Calculated properties

boric oxide-I | diffusion Monte Carlo on cohesion (with LDA's fixed nodes) | cohesive energy by diffusion Monte Carlo: 6.74 eV per atom; vs experiment: cohesive energy 6.4718 eV per atom (hexagonal, 0 K)
Li2Sc4HfV2N8 in P3m1 | r2SCAN (remark: the magnetic order is undecided) | net magnetic moment: 0.00 μB/atom
Ga5Ge2 in Cmmm | r2SCAN | formation energy: 0.18 eV/atom
CuSn2O3 in P-1 | r²SCAN+rVV10 | net magnetic moment: 0.00 μB/atom
barium carbonate (BaCO3) in Cmcm | DD-r²SCANH with spin-orbit coupling | excess of the least direct gap over the band gap by DD-r2SCANH: 0.36 eV
Cs3TlSc2Te6 in C2/c, (010) surface plane | r2SCAN | ionization energy: 4.60 eV
Cu2FeAlTe4 in P-4m2, (100) surface plane | r²SCAN+rVV10 | surface energy: 0.48 J/m2
Be2CO4 in I-42d | r2SCAN | density: 3.24 g/cm³ | energy above competing phases: 249 meV/atom | cohesive energy: 5.87 eV/atom